1. amorphous indium gallium zinc oxide with an atomic ratio of In:Ga:Zn = 1:1:4, Ga atom (bonded to 4 O at 1.81 to 1.88 Å), defect-free, quenched sample 1: DFT-r2SCAN (remark: such values missed their lab check; a learned potential made the glass) ⁷¹Ga QCC (C_Q) -8.0 MHz, ηQ 0.82
2. low-density amorphous structure of InGaZnO4 at 4.75 grams per cubic centimetre, Ga atom (neighbours O at 1.82, 1.86, 1.87 and 1.89 Å; nearest metal In at 2.96 Å; 2.83 Å from the defect) at interstitial H (charge +1; as a hydroxyl; nearest metals In at 2.6 Å, In at 2.6 Å, Ga at 2.8 Å, Zn at 3.4 Å and In at 3.5 Å): DFT-r2SCAN (remark: such values missed their lab check; a learned potential made the glass) ⁷¹Ga QCC (C_Q) -20.3 MHz, ηQ 0.80
3. amorphous indium gallium zinc oxide with an atomic ratio of In:Ga:Zn = 3:1:2, Ga atom (neighbours O at 1.81, 1.84, 1.86 and 1.87 Å; nearest metal Zn at 3.00 Å; 3.27 Å from the defect) at interstitial H (charge +1; as a hydroxyl; nearest metals In at 2.5 Å, Zn at 2.5 Å, Zn at 2.5 Å, Ga at 2.7 Å and Ga at 3.0 Å): DFT-r2SCAN (remark: such values missed their lab check; a learned potential made the glass) ⁷¹Ga QCC (C_Q) -14.7 MHz, ηQ 0.86
4. amorphous GaZnO_x (Ga/Zn = 2/1), Ga atom (bonded to 4 O; 3.31 Å from the defect) at an O vacancy holding one H (charge +1; as H on metal; the missing O was bonded to 2 Ga and 1 Zn; nearest metals Ga at 1.8 Å, Zn at 2.2 Å, Ga at 2.8 Å, Ga at 3.1 Å and Ga at 3.3 Å): DFT-r2SCAN (remark: such values missed their lab check; a learned potential made the glass) ⁷¹Ga QCC (C_Q) -15.9 MHz, ηQ 0.29
5. amorphous indium gallium zinc oxide with an atomic ratio of In:Ga:Zn = 4:2:3, Ga atom (bonded to 4 O; 3.79 Å from the defect) at interstitial H (charge -1; as H on metal; nearest metals In at 1.8 Å, In at 2.0 Å, Ga at 2.1 Å, In at 2.6 Å and In at 3.5 Å): LAK on r²SCAN geometries (remark: such values missed their lab check; a learned potential made the glass; usually not the lowest form at this charge; the sign means little, as η is near 1) ⁷¹Ga QCC (C_Q) -11.1 MHz
6. amorphous InGaO_x (In/Ga = 1/1), Ga atom (bonded to 4 O; 2.80 Å from the defect) at interstitial H (charge +1; as a hydroxyl; nearest metals In at 2.6 Å, Ga at 2.8 Å, In at 2.8 Å, Ga at 3.0 Å and Ga at 3.0 Å): HSE06 on r²SCAN geometries (remark: such values missed their lab check; a learned potential made the glass) ⁷¹Ga QCC (C_Q) 22.9 MHz
7. amorphous Ga-Zn oxide (Ga:Zn = 1:1), Ga atom (bonded to 4 O; to 5 O without the defect; 2.12 Å from the defect) at an O vacancy (charge +2; the missing O was bonded to 1 Ga and 3 Zn; nearest metals Ga at 2.1 Å, Zn at 2.2 Å, Zn at 2.2 Å, Zn at 2.2 Å and Ga at 3.0 Å): LAK on r²SCAN geometries (remark: such values missed their lab check; a learned potential made the glass; includes a lasting rearrangement of the glass) ⁷¹Ga QCC (C_Q) -24.5 MHz
8. amorphous In-Ga oxide (In:Ga = 3:1), Ga atom (bonded to 4 O; 3.14 Å from the defect) at interstitial H (charge -1; as H on metal; nearest metals In at 1.8 Å, In at 1.9 Å, Ga at 3.1 Å, In at 3.2 Å and In at 3.4 Å): LAK on r²SCAN geometries (remark: such values missed their lab check; a learned potential made the glass; usually not the lowest form at this charge; includes a lasting rearrangement of the glass) ⁷¹Ga QCC (C_Q) -10.9 MHz
9. amorphous In-Ga-Zn oxide (In:Ga:Zn = 2:3:1), Ga atom (bonded to 5 O at 1.86 to 2.04 Å), defect-free, quenched sample 2: DFT-r2SCAN (remark: such values missed their lab check; a learned potential made the glass) ⁷¹Ga QCC (C_Q) 15.3 MHz, ηQ 0.38
10. amorphous indium gallium zinc oxide with an atomic ratio of In:Ga:Zn = 1:3:6, Ga atom (with a share of the trapped electrons; neighbours O at 1.91, 1.92 and 1.96 Å; nearest metal Zn at 2.49 Å; 1.54 Å from the defect) at an O vacancy holding one H (charge -1; as H on metal; the missing O was bonded to 1 Ga and 2 Zn; nearest metals Ga at 1.5 Å, Zn at 1.7 Å, Zn at 1.8 Å, Zn at 2.7 Å and Ga at 3.3 Å): LAK on r²SCAN geometries (remark: such values missed their lab check; a learned potential made the glass; metals trap two of the electrons, and in HSE06 such forms are almost never as stable as charge +1) ⁷¹Ga QCC (C_Q) -24.3 MHz, ηQ 0.36
11. amorphous Ga2O3 (a-Ga2O3), Ga atom (with a share of the trapped electrons; neighbours O at 1.87, 1.87 and 1.97 Å; nearest metal Ga at 2.45 Å; 1.27 Å from the defect) at an O vacancy (charge 0; the missing O was bonded to 3 Ga; nearest metals Ga at 1.3 Å, Ga at 1.7 Å, Ga at 3.0 Å, Ga at 3.2 Å and Ga at 3.3 Å): LAK on r²SCAN geometries (remark: such values missed their lab check; a learned potential made the glass; includes a lasting rearrangement of the glass) ⁷¹Ga QCC (C_Q) 21.8 MHz, ηQ 0.61
12. amorphous indium gallium zinc oxide with an atomic ratio of In:Ga:Zn = 1:3:2, Ga atom (bonded to 4 O; 3.76 Å from the defect) at interstitial H (charge -1; as a hydroxyl; nearest metals Ga at 2.4 Å, Zn at 2.7 Å, Ga at 2.9 Å, In at 3.1 Å and In at 3.2 Å): LAK on r²SCAN geometries (remark: such values missed their lab check; a learned potential made the glass; metals trap two of the electrons, and in HSE06 such forms are almost never as stable as charge +1; includes a lasting rearrangement of the glass) ⁷¹Ga QCC (C_Q) -13.2 MHz
13. amorphous InGaO_x (In/Ga = 2/1), Ga atom (bonded to 4 O at 1.83 to 1.90 Å), defect-free, quenched sample 1: HSE06 on r²SCAN geometries (remark: such values missed their lab check; a learned potential made the glass) ⁷¹Ga QCC (C_Q) -16.4 MHz
14. amorphous GaZnO_x (Ga/Zn = 5/1), Ga atom (bonded to 4 O; to 5 O without the defect; 2.55 Å from the defect) at interstitial H (charge -1; as H on metal; nearest metals Ga at 1.6 Å, Ga at 2.5 Å, Ga at 2.8 Å, Ga at 3.0 Å and Ga at 3.3 Å): LAK on r²SCAN geometries (remark: such values missed their lab check; a learned potential made the glass; usually not the lowest form at this charge) ⁷¹Ga QCC (C_Q) -27.8 MHz
15. amorphous indium gallium zinc oxide with an atomic ratio of In:Ga:Zn = 1:2:1, Ga atom (bonded to 4 O; 4.00 Å from the defect) at an O vacancy holding two H (charge +2; as one H on metal and a hydroxyl; the missing O was bonded to 1 Ga and 3 Zn; nearest metals Zn at 1.8 Å, Zn at 1.9 Å, Zn at 2.1 Å, Ga at 2.4 Å and In at 3.4 Å): HSE06 on r²SCAN geometries (remark: such values missed their lab check; a learned potential made the glass) ⁷¹Ga QCC (C_Q) 11.1 MHz